outward migration of oxygen at the Al/Rh-terminated (110) surface of RhAl, the most weakly bound atom of an adsorbed layer of 5.3 O atoms/nm² (4 per cell), with the others left on the surface, from its most stable site up to 2.15 Å deep to that on the surface | rev-vdW-DF2 (remark: not checked against measurements) | overall barrier (without zero-point energy) 0.13 eV | zero-point correction to the barrier -0.02 eV | rate prefactor (300 °C) 5.9e+12 s⁻¹
Co(0001) with a terrace F density of 4.8 per nm², etch step *CoF + *F → CoF2(g) (the Co is an adatom, and takes F from the terrace), 0.84 nm² cell | rev-vdW-DF2//r2SCAN+rVV10 (remark: not checked against measurements; the open-shell product is less sure) | overall barrier (largest rise from any state to a later one, desorption included) 2.65 eV
β-Si3N4(0001) with 6.0 NH2 and 6.0 NH per nm², reaction N-SiH(NMe2)2* + NH2 → N-Si(NMe2)2* + NH3 (hydrogen abstraction by a radical; following N-H* + SiH(NMe2)3 → N-SiH(NMe2)2* + HNMe2; the grafted Si is bonded to one NH of the surface), 1.50 nm² cell | rev-vdW-DF2//r2SCAN+rVV10 (remark: not checked against measurements; no saddle was found) | overall barrier (largest rise from any state to a later one, desorption included) 0.27 eV
Cu(111) with 1.1 Cl per nm² on its terrace, etch step *CuCl + *Cl → CuCl2(g) (the Cu is an adatom, and takes Cl from the terrace), 0.88 nm² cell | r2SCAN+rVV10 (remark: not checked against measurements; a higher saddle may lie on the way; the open-shell product is less sure; the saddle may be that of another motion) | overall barrier (largest rise from any state to a later one, desorption included) 3.40 eV